Calculations on a surface O atom (bonded to H and Si, and to Ta of the adsorbate; donating an H bond to O; 0.2 Å below the adsorbate-free surface's top heavy atom) beside intact adsorbed TaBr5 on (101)-oriented α-cristobalite SiO2 with a single-silanol surface concentration of 4.9 × 10¹⁴ cm⁻² (adsorbed at a surface density of 0.61 × 10¹⁴ per cm²) with HSE06 ΔSCF on r2SCAN+rVV10 geometries (remark: its lab check passed, but had no case like this) yield an O 1s binding energy (referenced to the vacuum level of the adsorbate-free surface, calibrated to one measured line) of 539.09 eV and an O 1s core-level shift with respect to the substrate line of 1.14 eV.

Calculations on a C atom (bonded to 2 H, N and C; C-N 1.46 Å, C-C 1.53 Å; one of 3 alike) of intact adsorbed Hf(NEtMe)4 on clean bixbyite In2O3(111) surface (adsorbed at a surface density of 0.56 × 10¹⁴ per cm²) with r2SCAN+rVV10 yield a shortest C–H bond of 1.09 angstrom, a length of the longest carbon–hydrogen bond of 1.10 angstrom and a vertical distance above the highest heavy atom of the adsorbate-free surface of 4.1 angstrom.

With rev-vdW-DF2 + harmonic transition-state theory, we obtain for inward transport of fluorine atoms at the (111)-oriented copper surface (F_ads → F_sub for the weakest-bound of 3 adatoms per cell (5.9 atoms nm⁻²), minimum-energy sites, subsurface site taken within the first 2.15 Å, coadsorbates staying on the surface) (remark: not checked against measurements; a lower route may have been missed; rough, as the saddle is mainly a motion of other atoms; the saddle leads to a state with another adatom moved) a base-10 logarithm of the rate constant in s⁻¹ at 200 °C of -12.1, a base-10 logarithm of the rate constant in s⁻¹ at 300 °C of -7.8 and a base-10 logarithm of the rate constant in s⁻¹ at 400 °C of -4.8.

Calculations on one impact of a neutral 25 eV Ar atom on initially clean buckled-dimer Si(100)-p(2×2) with 8.5 F atoms added per nm² (incidence along the surface normal, impact parameter 0.78 Å with respect to F at height 1.4 Å and 0.24 Å with respect to Si at depth 0.1 Å, surface temperature 0 K, depth counted downward from the top host atom) with r2SCAN molecular dynamics (remark: one trajectory, not a mean) yield a projectile kinetic energy at 68.4 fs of 0.15 eV, a projectile kinetic energy at 109.2 fs of 0.28 eV, a projectile kinetic energy at 151.1 fs of 0.31 eV, a projectile kinetic energy at 235.1 fs of 0.29 eV and a projectile kinetic energy at 277.1 fs of 0.28 eV.